Calculated properties

Compound	Space group	System	Theory	Remark	Result
MgZnO2 (Pmc21) with 12.5% of the Mg sites occupied by Mo (2.6×10²¹ cm⁻³)	-	ordered alloy, periodic array of neutral dopants, at the undoped r2SCAN lattice, site symmetry 1, no spin-orbit coupling	TASK on r2SCAN geometries	not checked against measurements; the host is distorted throughout the cell; another form is close in energy, and other methods may prefer it	calculated E − E_VBM of the second-lowest majority-spin impurity band in the gap, band average 2.50 eV; calculated onset of the second-lowest majority-spin impurity band in the band gap above the VBM 2.44 eV; calculated top edge of the second-lowest spin-majority impurity band in the band gap relative to the valence band maximum 2.55 eV; occupancy of the second-lowest majority-spin band of impurity states in the forbidden gap 100 %; second-lowest majority-spin in-gap impurity-band weight on Mo 67 %; fraction of the second-lowest majority-spin in-gap impurity band localized on the neighbors of Mo 19 %
the gas-phase protolysis WOCl2I2 + HI → WOClI3 + HCl	-	-	ωB97M-V//ωB97X-D3(BJ)	this method missed its lab check on activation energies	ΔH‡(298 K) relative to separated reactants on the singlet surface 52.9 kJ/mol
free-standing (101) slab of polar orthorhombic (Pca21) Hf0.5Zr0.5O2 with 8 cation layers	-	3 HCl adsorbed for every 37 Å² of each face, alternately stacked Hf and Zr planes, polar direction parallel to c	r2SCAN+rVV10	not checked against measurements; it may have no barrier to the lower form; only metastable	mean metal–ligand bond distance ⟨d⟩ in metal layer 1 numbered from the positive polar face 2.235 Å; mean metal–ligand bond distance ⟨d⟩ in metal layer 2 numbered from the positive polar face 2.148 Å; mean metal–ligand bond distance ⟨d⟩ in metal layer 3 numbered from the positive polar face 2.115 Å; mean metal–ligand bond distance ⟨d⟩ in metal layer 4 numbered from the positive polar face 2.123 Å; mean metal–ligand bond distance ⟨d⟩ in metal layer 5 numbered from the positive polar face 2.134 Å; mean metal–ligand bond distance ⟨d⟩ in metal layer 6 numbered from the positive polar face 2.119 Å
reactant complex of the gas-phase ligand exchange Rh(EtCp)(chd) + AlCl3 → Rh(chd)Cl + Al(EtCp)Cl2	-	singlet; chd: 1,3-cyclohexadiene	r2SCAN-D4//ωB97X-D3(BJ)	not checked against measurements	H(298 K) − ΣH(free reactants, 298 K) -86.0 kJ/mol
Hf	P6_3/mmc	vacancy-trapped chlorine, Cl coordinated by 5 Hf	PBEsol on rescaled r2SCAN geometries	not checked against measurements	binding energy Eb between the vacancy and the Cl interstitial (zero-point vibrations omitted, positive if binding is favourable) 1.07 eV; vacancy trap binding energy for the chlorine interstitial (attraction positive, r2SCAN ZPVE included) 1.09 eV
a (110) superlattice of perovskite SrTiO3 and SrZrO3	-	1 and 3 cation planes in turn, stress-free, space group P21, pseudocubic axes a ≤ b, single domain at 0 K and fixed strain	r2SCAN+rVV10 with PBEsol's Born charges and ε∞	not checked against measurements; the cell is polar, so this may be a frozen ferroelectric's response; omits the quantum motion that keeps real SrTiO3 non-polar	mean static relative permittivity 38.1; ε⊥(ω = 0) normal to the layers 44.5; a-axis static dielectric constant 41.8; static dielectric constant along b 41.8; static permittivity parallel to the c axis 30.7
the reaction Co(tmeda)Cl* + Al(C2H5)3Cl* → Co(tmeda)(C2H5)Cl* + Al(C2H5)2Cl* on Al/Co-terminated CoAl(110)	-	tmeda: tetramethylethylenediamine	harmonic transition-state theory on RPBE//rev-vdW-DF2	the program warned about an electronic state; only an estimate, as no saddle converged	log10 of the forward rate coefficient in s⁻¹ per surface site at 200 °C, for unit coverages of the reactants -9.8; log10 of the forward rate coefficient in s⁻¹ per surface site at 300 °C, for unit coverages of the reactants -5.9; log10 of the forward rate coefficient in s⁻¹ per surface site at 400 °C, for unit coverages of the reactants -3.1; log10 of the backward rate constant in site⁻¹ s⁻¹ at 300 °C and unit coverages -5.7
Ru(0001)-(2×2) with 0.25 ML of O in hcp sites	-	C atom (bonded to 3 H and Pt; C-Pt 2.12 Å) of intact adsorbed Pt(MeCp)Me3, surface coverage 0.99 nm⁻²	PBEsol ΔSCF on r2SCAN+rVV10 geometries	its lab check passed, but had no case like this; partly dissociated, with a bond stretched by over 18%	C 1s core-level binding energy (CLBE, Fermi-level reference, aligned to one measured peak) 283.21 eV
the gas-phase insertion SiCl(CH3)3 + GeH2 → CH3GeH2SiCl(CH3)CH3	-	-	r2SCAN-D4//ωB97X-D3(BJ)	the same calculation in ωB97M-V missed its lab check on activation energies	ΔH‡(298 K) relative to separated reactants on the singlet surface 51.4 kJ/mol
m-ZrO2	-	Cl–Si complex (Cl_O–Si_Zr), charge 0, spin 1/2, on the O site with 3 Zr at a mean 2.09 Å, about C1 symmetry, nucleus: Zr with 6 O at 2.11 to 2.30 Å and 1 Cl at 2.54 Å, with the most spin	DD-PBE0 on HSE06 geometries	hardly checked against measurements for such a metal; this charge is never the stable one; the orbital term is left out, and may be large; the isotropic part lacks core polarization	⁹¹Zr anisotropic hyperfine coupling constant b (A∥ = a + 2b) -10.8 MHz
gaseous ZrCl(OMe)	-	name: chloro(methoxo)zirconium	G0W0@ωB97X-D3(BJ)//ωB97X-D3(BJ)	not checked against measurements; a ground state's spin is unsure	EB of occupied level 13 (numbered from the HOMO, degenerate levels grouped) 36.2 eV; EB of occupied level 14 (numbered from the HOMO, degenerate levels grouped) 37.4 eV
wurtzite AlN	P6_3mc	Mg–H complex (Mg_Al–H_i), spin state with total moment 0 μB for defect charge 0 and 1 μB for defect charge -1, metastable form of the defect at charge -1	HSE06	one charge is never the lowest (negative U); one vibration describes it poorly; from an extrapolated curve; such values missed their lab check	Huang–Rhys factor for lattice relaxation after the charge-state change 0 → -1, evaluated in charge state -1 28
pristine NiAl(110)	-	Cl atom (bonded to Nb, and to Al of the surface; one of 4 alike) of intact adsorbed NbCl5, surface coverage 1.08 nm⁻²	PBEsol ΔSCF on r2SCAN+rVV10 geometries	not checked against measurements	ΔEB(Cl 2p3/2) + Φ(adsorbate-free surface), relative to the average over 5 Cl bonded to Nb in gaseous NbCl5 -2.40 eV
solid Ca(C11H21N2)2 (C11H21N2 has SMILES CC(=CC(C)=NC(C)C)[N-]C(C)C)	-	crystal of discrete molecules packed in C2/c, 6 f.u. in the primitive cell	rev-vdW-DF2	this method missed its lab check on differences between like compounds; this functional's sublimation energies depend on the pseudopotentials	E_sub (no ZPE or thermal corrections) 148.7 kJ/mol; subl. enthalpy (298 K, ΔE_static − 2RT approximation) 143.7 kJ/mol; static sublimation energy without molecular relaxation 153.2 kJ/mol; ΔE_relax (isolated molecule, crystal geometry → optimized geometry) -4.5 kJ/mol
wurtzite CdS	P63mc	Pt on Cd's site	r2SCAN+rVV10	-	Q_Bader(Pt), q = 0 0.33 e; Q_Bader(Pt), q = -1 0.06 e
monoclinic Ga2O3	-	Al–Fe complex (Al_Ga–Fe_Ga), charge +1, spin 2, on the Ga site with 6 O at a mean 2.00 Å and the Ga site with 6 O at a mean 2.00 Å, about C1 symmetry, nucleus: Al with 6 O at 1.87 to 1.99 Å, part of the defect, 3.07 Å from the atom with the most spin	HSE06	the ground state is unsure	quadrupole coupling constant CQ(²⁷Al) 5.27 MHz; η_EFG 0.31; integrated spin magnetization in the atom's Voronoi volume 0.003 electrons; s-projected spin magnetization within the atom's PAW sphere 0.001 electrons; p contribution to the site's PAW-sphere spin magnetisation 0.001 electrons
amorphous GeS2	-	reaction Ge-S + H2 → Ge-H + H-S of one molecule with one Ge-S bond, at one 2.26 Å bond picked as typical, with the attacked Ge bonded to 4 S, and the leaving S to 2 Ge at an angle of 83° to the bond	rev-vdW-DF2 on r2SCAN+rVV10 geometries	not checked against measurements; a learned potential made the glass	pre-reactive complex energy relative to the separated reactants (free molecule and empty glass) -0.05 eV
a free-standing (001) film of 6 cation layers cut from polar orthorhombic (Pca21) Hf0.5Zr0.5O2	-	polar axis c, Hf and Zr in alternate planes, 1×2 cell, with 2 × (OH⁻ added on the positive face and H⁺ added on the negative face), doped with 1 Y for Hf and 1 interstitial H per 53 Å² cell, dopants in the outermost cation layer at the polarization's negative face	LDA on r2SCAN+rVV10 geometries	not checked against measurements; sensitive to the arrangement of H	vacuum-level step change ΔΔE_vac (doped minus undoped, positive minus negative side of the polarisation) 0.24 eV
gaseous Ni(MeCp)	-	name: (methylcyclopentadienyl)nickel	binary-encounter-Bethe (BEB) theory on G0W0 levels//ωB97X-D3(BJ)	not checked against measurements	electron-impact total ionization cross section (TICS) at 50 eV 18.6 Å²; electron-impact total ionization cross section (TICS) at 70 eV 19.8 Å²; electron-impact total ionization cross section (TICS) at 100 eV 19.6 Å²; electron-impact total ionization cross section (TICS) at 200 eV 16.4 Å²; electron-impact total ionization cross section (TICS) at 500 eV 10.2 Å²; electron-impact total ionization cross section (TICS) at 1000 eV 6.38 Å²
gaseous RhBr3	-	name: rhodium tribromide	binary-encounter-Bethe (BEB) theory on G0W0 levels//ωB97X-D3(BJ)	not checked against measurements; a ground state's spin is unsure	electron-impact total ionization cross section (TICS) at 70 eV 18.6 Å²; electron-impact total ionization cross section (TICS) at 100 eV 17.7 Å²; electron-impact total ionization cross section (TICS) at 200 eV 13.7 Å²; electron-impact total ionization cross section (TICS) at 500 eV 7.88 Å²; electron-impact total ionization cross section (TICS) at 1000 eV 4.73 Å²
rutile TiO2	P42/mnm	Al on Ti's site next to Mg on Ti's site, charge -3, atom: Al with 6 O at 1.87 to 1.95 Å, part of the defect	r2SCAN	-	QTAIM atomic charge of Al in the ground state 2.52 e
SiO2	P41212	α-cristobalite structure, in tension along [100], other stresses relaxed	r2SCAN	-	volumetric strain at a tensile strain of 38.8% 14.9 %; volumetric strain at a tensile strain of 39.4% 15.2 %; volumetric strain at a tensile strain of 40% 15.6 %; volumetric strain at a tensile strain of 40.6% 16.2 %; volumetric strain at a tensile strain of 41.2% 16.6 %; volumetric strain at a tensile strain of 42.5% 18.0 %
beta-Si3N4 (0001) (clean surface)	-	C atom (bonded to 3 H and N; one of 8 alike) of intact adsorbed Zr(NMe2)4, surface coverage 0.67 nm⁻²	r2SCAN on r2SCAN+rVV10 geometries	the surface is metastable, as it has a lower form; partly dissociated, with a bond stretched by over 18%	atoms-in-molecules (AIM) charge on C in the ground state 0.44 e; Bader charge of C with the core hole (hole charge included) -0.74 e; Bader electron gain ΔN of the adsorbate in response to core ionization (overestimates the transferred charge) 0.23; spread of initial-state C 1s binding-energy shifts over like sites (maximum minus minimum) 0.63 eV
second transition state in the aqueous cleavage of the Al-N bond of AlF2(H2O)-NHAl(OH)2(H2O) (a cluster model of AlN) by H2O2 (keeping its O-O bond)	-	3 further explicit waters, etchant at 1 mol/L, a path on which the metal first binds the new group; at this point: Al-N breaks and H transfer	B3LYP-D4/C-PCM	-	distance between the central Al and the leaving N 3.488 Å; imaginary-mode frequency νi (magnitude) 52 cm^-1
amorphous InGaZnO4 (cooled at 3 K/ps)	-	O atom (neighbours Ga at 1.74 Å (which has 3 O), Zn at 1.95 Å (4 O), Zn at 2.00 Å (4 O); 3.03 Å from the defect) at an O vacancy (charge +2; the missing O was bonded to 1 In, 1 Ga and 1 Zn; nearest metals Zn at 2.2 Å, Ga at 2.5 Å, In at 2.7 Å, Ga at 3.2 Å and In at 3.4 Å), 1 eV broadening, energy scale calibrated to ZnO's measured peak	r2SCAN with a full core hole	not checked against measurements; a learned potential made the glass	X-ray absorption cross-section σ at O K-edge peak 1 of 4 0.83 Mb; O K-edge XAS peak cross-section (peak 2 of 4) 0.82 Mb; peak absorption cross section σ_peak at the oxygen K edge (3rd peak out of 4) 0.84 Mb; σ_peak (O K-edge, peak 4 of 4) 0.56 Mb
adsorbed Al(CH3) layer on ZrAl3(110) (D0₂₃ structure, Al-terminated)	-	1.47 nm² of surface per periodic cell	optB88-vdW//rev-vdW-DF2	not checked against measurements	average formation energy per adsorbed species at 0.7 per square nanometre, referred to solid aluminum and the gases CH4 and H2 0.10 eV; average formation energy per adsorbed species at 4.1 per square nanometre, referred to solid aluminum and the gases CH4 and H2 0.01 eV; average formation energy per adsorbed species at 5.4 per square nanometre, referred to solid aluminum and the gases CH4 and H2 0.01 eV; average formation energy per adsorbed species at 8.2 per square nanometre, referred to solid aluminum and the gases CH4 and H2 0.11 eV; average formation energy per adsorbed species at 9.5 per square nanometre, referred to solid aluminum and the gases CH4 and H2 0.25 eV; average formation energy per adsorbed species at 10.2 per square nanometre, referred to solid aluminum and the gases CH4 and H2 0.33 eV
Si vacancy with 3 N in place of 3 C beside it near the interface of SiO2 on the polar faces of 4H-SiC	-	distance from interface 1 3.2 Å, within 4H-SiC, (0001) Si-face in contact with SiO2	HSE06	one site in one model; shallow levels aren't counted	favored charge state with the Fermi energy at the 4H-SiC VBM 0.00 e; stable charge state at the CBM of 4H-SiC -1 e
gaseous SiH2(OMe)2	-	name: dimethoxysilane	binary-encounter-Bethe (BEB) theory on Hartree-Fock orbitals with an ωB97M-V threshold	this method missed its lab check	maximum total electron-impact ionization cross section 11.7 Å²
CuAu-ordered GaAlAs2	P-4m2	Br on As's site, an ordered alloy, with the pure elements as reservoirs	HSE06	not checked against measurements	defect formation energy with EF halfway between the VBM and CBM 1.28 eV; defect charge state q (EF at midgap) 2 e; formation energy at the VBM for charge state +2 -0.57 eV; formation energy at the VBM for charge state 0 2.35 eV
pristine InAs(110)	-	surface In atom (bonded to 3 As, and to N of the adsorbate; 0.2 Å below the adsorbate-free surface's top heavy atom) beside the adsorbed product of the step SiMe3(NMe2) → SiMe3* + NMe2*, surface coverage 0.64 nm⁻²	PBEsol ΔSCF on r2SCAN+rVV10 geometries	its lab check passed, but had no case like this; the product may have lower forms	XPS chemical shift of In 3d5/2 from the substrate component -0.32 eV
amorphous InGaZnO_x (In/Ga/Zn molar ratio 1/2/1)	-	Ga atom (bonded to 4 O; 3.53 Å from the defect) at interstitial H (charge +1; as a hydroxyl; nearest metals Ga at 2.5 Å, In at 2.7 Å, In at 3.0 Å, Zn at 3.0 Å and Ga at 3.1 Å)	LAK on r2SCAN geometries	such values missed their lab check; a learned potential made the glass	NQCC C_Q for Ga-71 8.4 MHz
4H-SiC	P63mc	C on Si's site next to C on Si's site, in its lowest form at each charge	HSE06	the pair may not be bound; not checked against measurements	formation energy change ΔE_form of the defect in charge state 0 for a -1.5% hydrostatic change in cell volume -441 meV; formation energy change ΔE_form of the defect in charge state 0 for a +1.5% hydrostatic change in cell volume 426 meV; E_form(ε_biax = -2%) − E_form(ε_biax = 0), (001) plane, q = 0 -1121 meV; E_form(ε_biax = +2%) − E_form(ε_biax = 0), (001) plane, q = 0 988 meV; change in defect formation energy at -1% strain under uniaxial stress along [100] for charge state 0, most favorable orientation -226 meV; change in defect formation energy at +1% strain under uniaxial stress along [100] for charge state 0, most favorable orientation 199 meV